Simulation summary

compound	symmetry	case	theory	remark	result
Ag<sub>2</sub>BaMg<sub>5</sub>(011) surface	Immm, no. 71	terminated by a half layer of Ba, with Mg beneath	r2SCAN	-	mean tensile surface stress (τ<sub>11</sub> + τ<sub>22</sub>)/2 0.3 N/m
BaN<sub>2</sub>O<sub>2</sub>Si<sub>2</sub>	Pbcn, no. 60	Si vacancy	r²SCAN with HSE06 band edges	-	ZPL (e⁻ capture at q = +1) 2.69 eV; Franck-Condon shift d<sub>FC</sub> for capture of an electron by a center of charge +1 1.73 eV; average phonon energy for electron capture in charge state +1 82 meV; lower-bound Huang-Rhys factor for capture of an electron by the defect with charge +1 21.1; classical electron capture barrier ΔE<sub>b</sub> (initial charge +1) 0.13 eV; photoluminescence peak energy for radiative recombination of a conduction-band electron with the defect in charge state +1 0.96 eV
monoclinic hafnium dioxide	-	W-H pair (W<sub>Hf</sub>–H<sub>i</sub>)	r2SCAN	-	binding energy of the complex for (W<sub>Hf</sub>-H<sub>i</sub>) (q = +3) from W<sub>Hf</sub> (q = +2) + H<sub>i</sub> (q = +1) (positive means attraction) -0.28 eV; binding energy of the complex for (W<sub>Hf</sub>-H<sub>i</sub>) (q = +2) from W<sub>Hf</sub> (q = +1) + H<sub>i</sub> (q = +1) (positive means attraction) -0.10 eV; binding energy of the complex for (W<sub>Hf</sub>-H<sub>i</sub>) (q = +1) from W<sub>Hf</sub> (q = 0) + H<sub>i</sub> (q = +1) (positive means attraction) 0.22 eV; binding energy of the complex for (W<sub>Hf</sub>-H<sub>i</sub>) (q = 0) from W<sub>Hf</sub> (q = +1) + H<sub>i</sub> (q = -1) (positive means attraction) 1.26 eV; binding energy of the complex for (W<sub>Hf</sub>-H<sub>i</sub>) (q = -1) from W<sub>Hf</sub> (q = 0) + H<sub>i</sub> (q = -1) (positive means attraction) 0.10 eV
barium aluminum niobate	Fm-3m, no. 225	Si substitutional on Al	DD-RSH-CAM	further charges may be stable	trap level E<sub>t</sub> − E<sub>v</sub> (+/0) 4.42 eV; trap depth E<sub>c</sub> − E<sub>t</sub> (+/0) 1.14 eV
AgCd2AlS4	I-42m	Li on Cd's site	HSE06	further charges may be stable	trap level E<sub>t</sub> − E<sub>v</sub> (0/-) 0.37 eV; trap depth E<sub>c</sub> − E<sub>t</sub> (0/-) 2.10 eV
BCrO<sub>4</sub>Pb(100) surface	Pnma, no. 62	terminated by O (out of 3 O), with B, 2 O (out of 3 O) and O beneath	r²SCAN+U	-	surface formation energy 1.26 J/m^2
ClSeV	C2/m, no. 12	-	r²SCAN+rVV10	-	single-layer total magnetization 2 μB per formula unit; monolayer thickness excluding van der Waals radii 3.19 angstrom; stacking period per layer in the parent crystal 6.06 angstrom; minimum interatomic separation between neighbouring layers 3.71 angstrom
wurtzite GaN	P63mc	Mg on Ga's site next to a vacancy of Ga	HSE06	Mg_Ga–v_Ga(+2) can rearrange into a lower defect; the host may rearrange around Mg_Ga–v_Ga(+2); the host may rearrange around Mg_Ga–v_Ga(+1); Mg_Ga–v_Ga can rearrange into a lower defect	trap level E<sub>t</sub> − E<sub>v</sub> (2+/+) 0.46 eV; trap depth E<sub>c</sub> − E<sub>t</sub> (2+/+) 2.73 eV